Calculations on the (100) Pb2SnS3 surface (Immm) (d_slab = 4.1 Å) with HSE06 yield an electron affinity (EA) of 3.0 eV.
Calculations on FeRh4Si2 (R-3m) with PBEsol yield a heat of formation of -0.6 eV/atom.
Calculations on the (100) UIr2Si2 surface (P4/nmm) (d_slab = 6.1 Å) with rVV10 (remark: not the ground state) yield a workfunction of 4.4 eV.
With r2SCAN+rVV10, we obtain for a neutral Ni interstitial in NiSO4 (Cmcm) (36-atom cell) (remark: not the ground state) a M_tot per cell of 12 Bohr magnetons and a largest atomic spin magnetic moment of 1.598 Bohr magnetons.